Computed values

Crystal, Space group, Case, Functional, Remark, Isotropic hf interaction constant a of ⁶⁹Ga [MHz], ⁶⁹Ga anisotropic hyperfine parameter b (A∥ = a + 2b) [MHz]
hexagonal gallium nitride, -, "substitutional As impurity at the N site complexed with a substitutional Fe impurity at the Ga site, charge -1, spin 2, about C1 symmetry, nucleus: Ga with 4 N at 1.91 to 1.96 Å, 3.15 Å from the atom with the most spin, mean of 2 alike", r²SCAN on HSE06 geometries, the isotropic part lacks core polarization; in a test radical the isotropic part was over 25% off the all-electron value, 16.8, 0.89
β-Ga2O3, C2/m, "Ti on Ga's site next to interstitial H, charge +1, spin 1/2, on the Ga site with 6 O at a mean 2.00 Å, about C1 symmetry, nucleus: Ga with 6 O at 1.92 to 2.13 Å, 3.19 Å from the atom with the most spin", PBEsol on HSE06 geometries, the isotropic part lacks core polarization, 172, 0.91
zinc-blende gallium phosphide, No. 216, "substitutional Zr impurity at the Ga site, charge -1, spin 1, about Td symmetry, nucleus: Ga with 4 P at 2.35 to 2.36 Å, 7.72 Å from the atom with the most spin, mean of 12 alike", HSE, the isotropic part lacks core polarization, 4.85, 0.17
ZB gallium arsenide, -, "substitutional S impurity at the As site complexed with an interstitial H atom, charge +1, spin 1/2, about C3v symmetry, nucleus: Ga with 4 As at 2.44 to 2.45 Å, 5.86 Å from the atom with the most spin, mean of 3 alike", PBEsol on HSE06 geometries, this charge is never the stable one; the isotropic part lacks core polarization, 27.4, 1.35
IGZO, No. 10, "substitutional Rh impurity at the Ga site, Ga and Zn ordered in rows, charge -1, spin 1/2, about Cs symmetry, nucleus: Ga with 5 O at 1.92 to 1.98 Å, 3.1 Å from the atom with the most spin", PBEsol on HSE06 geometries, the isotropic part lacks core polarization, -20.6, 0.42